Computed values

Calculations on La₂ScAlO₆ in R3̄ with SevenNet-l3i5 (machine-learned potential) yield a volume of 12.3 Å³/atom.